First-principles data

At the optB88-vdW//rev-vdW-DF2 level, the reaction Ru(CH2CHCHCH2)(PhEt)* → Ru(CH2CHCHCH2)* + PhEt* on Ru(0001) precovered with 7.5 H per nm² (1.59 nm² cell, PhEt: ethylbenzene) (remark: the same calculation in rev-vdW-DF2 missed its lab check on clean surfaces' barriers; the barrier may be far too high, as the path may not begin at the reactant's lowest pose) shows an E_a from the adsorbed reactant of 0.35 eV, a transition-state energy relative to the gas-phase reactant of -2.69 eV and a change in transition-state energy from the clean surface, with both energies relative to the gas of 0.45 eV.
According to optB88-vdW//rev-vdW-DF2, the reaction MoO(PhEt)* → Mo(PhEt)* + O* on Mo(321) (PhEt: ethylbenzene) (remark: the same calculation in rev-vdW-DF2 missed its lab check) has an E_a from the adsorbed reactant of 0.97 eV.
At the optB88-vdW//rev-vdW-DF2 level, the reaction CHCHCC* → CCHCC* + H* on Al/Co-terminated CoAl(110) (remark: the same calculation in rev-vdW-DF2 missed its lab check) shows an E_a from the adsorbed reactant of 0.63 eV.
At the optB88-vdW//rev-vdW-DF2 level, Ti(NH₂)Cl₃* → Ti(HCl)(NH)Cl₂* on N/Ti-terminated TiN(100) (remark: the same calculation in rev-vdW-DF2 missed its lab check) shows an E_a from the adsorbed reactant of 2.78 eV.
At the optB88-vdW//rev-vdW-DF2 level, CF₃CHO* dissociation to CF₃CO* + H* at the (111) surface of iridium (remark: the same calculation in rev-vdW-DF2 missed its lab check; the saddle is mainly another motion than the bond's breaking) shows an E_a from the adsorbed reactant of 0.22 eV and a transition-state energy relative to the gas-phase reactant of -0.93 eV.
At the rev-vdW-DF2 level, the reaction SiClCH2CHCH2* → SiCH2CHCH2* + Cl* on Si-terminated NiSi2(111) (remark: this method missed its lab check) shows an E_a from the adsorbed reactant of 0.57 eV.
At the RPBE//rev-vdW-DF2 level, the reaction CH₂C(C)CH₂* → CH₂CCH₂* + C* on Al-terminated θ-CuAl₂(001) (remark: the surface itself rearranges; the saddle has no imaginary mode on a rigid slab; a much lower path may exist) shows an E_a from the adsorbed reactant of 1.97 eV.
According to RPBE//rev-vdW-DF2, CO₂(ads) → CO(ads) + O(ads) on Si-terminated CoSi₂(111) (remark: the barrier may be too low, as DFT didn't follow the whole path) has an E_a from the adsorbed reactant of 0.72 eV and a transition-state energy relative to the gas-phase reactant of 0.79 eV.
According to rev-vdW-DF2, the reaction Co(Me-amd)2* → Co(CH3NC(CH3)NCH2)(Me-amd)* + H* on Co/Si-terminated CoSi(100) (Me-amd: N,N'-dimethylacetamidinate) (remark: this method missed its lab check; the barrier may be too low, as DFT didn't follow the whole path) has an E_a from the adsorbed reactant of 0.71 eV and a transition-state energy relative to the gas-phase reactant of -4.14 eV.
According to optB88-vdW//rev-vdW-DF2, RhCl(CO)* → RhCl* + CO* on Rh(111) (remark: the same calculation in rev-vdW-DF2 missed its lab check; an earlier saddle may be higher) has an E_a from the adsorbed reactant of 0.53 eV.
According to RPBE//rev-vdW-DF2, the reaction CH3CH(CH2)O* → CH3CH(CH)O* + H* on Si/Ti-terminated C54-TiSi2(131) (axes a < b < c) has an E_a from the adsorbed reactant of 1.04 eV.
At the rev-vdW-DF2 level, the reaction MoOBr4* → MoBr4* + O* on Si-terminated hexagonal MoSi2(10-11) (remark: this method missed its lab check; the surface itself rearranges; only an estimate, as no saddle converged; further bonds break past the saddle) shows an E_a from the adsorbed reactant of 0.40 eV.